Calculated properties

compound; system; method; remark; band center of the lowest Y d-derived CB state above the valence-band maximum [eV]; lower band edge of the lowest Y d resonance in the conduction band, referenced to the valence band maximum [eV]; top of the lowest Y d-state band in the conduction band, VBM-referenced [eV]; occupancy of the lowest Y d level in the conduction band [%]; share on Y of the lowest Y d level in the conduction band [%]
InP (F-43m) with 6.25% of the In atoms replaced by Y (1.2×10²¹ cm⁻³); periodically repeated neutral impurity, at the pure host's r2SCAN+rVV10 lattice constants, SOC not included; HSE06 on r²SCAN geometries; not checked against measurements; 3.21; 3.21; 3.21; 0.0; 52